r²SCAN+rVV10 gives BiHgCaNa in F-43m, #216 an E_hull of 0.0 meV atom⁻¹, an energy of cohesion of 2.33 eV per atom, a density ρ of 7.15 g/cm^3 and an E_form (SOC) of -0.668 eV per atom.